Simulation summary

At the DFT (r2SCAN) level, a neutral Ca-site vacancy (V_Ca) in CaPdAl (Pbcm, #57) (calcium chemical potential at its upper limit) shows a formation energy of 2.21 eV.